Crystal  Case  Method  Remark  Result
reaction cyclo[C(CH2)CCCHCH]* → CH2C(C)CHCHC* on Sc/Si-terminated ScSi(010) (axes c < a < b)  -  RPBE//rev-vdW-DF2  not checked against measurements  reaction energy relative to isolated adsorbed species, without coadsorbate interactions 0.55 eV
loss of one H atom from adsorbed CHNH to the Al/Ni-terminated NiAl(110) surface, leaving HCN* and H*  -  rev-vdW-DF2  not checked against measurements  reaction energy relative to isolated adsorbed species, without coadsorbate interactions 0.21 eV
bare W(110) slab  reaction WOCl4 → WCl4* + O*, 1.13 nm² of surface per supercell  r2SCAN+rVV10  not checked against measurements  energy of the adsorbed products relative to the separated reactants -6.40 eV
H/Si(001)-(2×1), H-covered everywhere but the reaction site  reaction SiH2(g) → SiH2* (addition to dangling bonds; the Si atom bridges the two sites) at the two atoms of one dimer (bare Si and bare Si), slab model with a 2.36 nm² lateral cell  r2SCAN+rVV10  not checked against measurements; a structure isn't fully relaxed  E(product) − E(separated reactants) -3.85 eV
reaction CpH* → (Cp)* + H* on Al-terminated γ-TiAl(110)  -  rev-vdW-DF2  not checked against measurements  reaction energy relative to isolated adsorbed species, without coadsorbate interactions -0.60 eV
the reaction Ir(CH2CHCH2)* + H* → Ir* + CH3CHCH2* on Al/Ir-terminated IrAl(110)  -  r2SCAN+rVV10//rev-vdW-DF2  this method puts whole depositions too far uphill  reaction energy relative to isolated adsorbed species, without coadsorbate interactions 0.93 eV
SiBr2(a) → SiBr(a) + Br(a) step on the C49-TiSi2(021) slab terminated by Si (bulk cell with a < c < b)  -  r2SCAN+rVV10//rev-vdW-DF2  not checked against measurements  reaction energy relative to isolated adsorbed species, without coadsorbate interactions -0.84 eV
dissociation of adsorbed SiCl3 into adsorbed SiCl2 and Cl on Co(0001)  -  rev-vdW-DF2  not checked against measurements  reaction energy relative to isolated adsorbed species, without coadsorbate interactions -0.60 eV
reaction Ru(tmm)(CO)3* → Ru(tmm)(CO)2* + CO* on Ru(0001)  tmm: trimethylenemethane  RPBE//rev-vdW-DF2  this method puts whole depositions too far uphill  reaction energy relative to isolated adsorbed species, without coadsorbate interactions -0.97 eV
the reaction CH3NH2* → CH2NH2* + H* on Si-terminated hexagonal MoSi2(10-11)  -  r2SCAN+rVV10//rev-vdW-DF2  not checked against measurements; the surface itself rearranges  reaction energy relative to isolated adsorbed species, without coadsorbate interactions -0.06 eV
dissociation step *CF3C(O)CO → *CF3CO + *CO on the (211) facet of Rh  -  optB88-vdW//rev-vdW-DF2  not checked against measurements  reaction energy relative to isolated adsorbed species, without coadsorbate interactions -1.07 eV
elementary step CH3C(CH3)O* + O* → CH3C(CH2)O* + OH* on Cu(111)  -  optB88-vdW//rev-vdW-DF2  not checked against measurements  reaction energy relative to isolated adsorbed species, without coadsorbate interactions -0.22 eV
OH-terminated a-MoO3 (4.1 OH/nm²) as a model for molybdenum native oxide  reaction aniline → C6H7N(H)* (in which the surface's O-H bond parts, with what it took from the surface in brackets), 1.46 nm² of surface per supercell  HSE06-D3(BJ)//r2SCAN+rVV10  not checked against measurements; one patch of a glass that a learned potential made  energy of the adsorbed products relative to the separated reactants -1.12 eV
elementary step Mo(CO)6* + O* → Mo(CO)5* + CO2* on Mo(321)  -  rev-vdW-DF2  this method puts whole depositions too far uphill  reaction energy relative to isolated adsorbed species, without coadsorbate interactions 0.10 eV
amorphous WO3 with 4.1 × 10¹⁴ OH/cm² (model of W native oxide)  reaction O-[C3H9Si]* + MoCl5 → O-MoCl4* + [C3H9Si]Cl at a full inhibitor layer of (dimethylamino)trimethylsilane (bound by SiMe3(NMe2) + H* → SiC3H9* + C2H7N; 2.7 per nm²), less one molecule per cell,, 1.46 nm² of surface per supercell  rev-vdW-DF2//r2SCAN+rVV10  not checked against measurements; one patch of a glass that a learned potential made  energy of the adsorbed products relative to the separated reactants 0.24 eV
amorphous Al2O3 with 7.2 OH per nm²  reaction O-H* + HBpin → O-B(pin)* + H2 (HBpin = pinacolborane), 1.11 nm² cell  HSE06-D3(BJ)//r2SCAN+rVV10  not checked against measurements; one patch of a glass that a learned potential made; other bonds change too; the slab has a lower form  energy of the adsorbed products relative to the separated reactants -1.75 eV; overall energy change of reaction from isolated reactants to isolated products -1.62 eV; product desorption energy 0.12 eV